Simulation summary

When Si2GeC in P-4m2 is calculated with PW91 (remark: doubtful: the cell and its end members may not have kept one structure), the ΔE_mix vs. F-43m SiC and F-43m SiGe is 431.3 meV per atom.